HSE06 gives a substitutional Pt impurity at the Mg site (PtMg) in MgO (magnesium oxide) (charge +1, spin 1/2, about D4h symmetry, nucleus: Mg with 6 O at 2.07 to 2.15 Å, 3.01 Å from the atom with the most spin, mean of 8 alike) (remark: the isotropic part lacks core polarization) a principal ²⁵Mg hyperfine value (smallest in size) of 0.42 MHz, a principal ²⁵Mg hyperfine value (middle in size) of 0.72 MHz and a principal ²⁵Mg hyperfine value (largest in size) of 0.81 MHz.